formula, space group, method, V0 (RPA) [Å3/atom]
AgCuCdSiTe4, I-4, the RPA on the volume (on r2SCAN's orbitals), 29.35